butanal adsorbed on bare Co(0001), coverage 1.19 per nm², intact
functional: rev-vdW-DF2
shortest bond length between an C atom of the adsorbate and an Co atom of the surface: 1.98 Å

CHNCC adsorbate on the Al/Co-terminated CoAl(110) facet
functional: rev-vdW-DF2
closest C(ads)–Co(surf) contact: 1.82 Å
closest C(ads)–Al(surf) contact: 2.17 Å
C-C bond length of the adsorbed species: 1.33 Å
maximum C–N bond distance in the adsorbate: 1.35 Å
carbon–hydrogen bond length in the adsorbate: 1.10 Å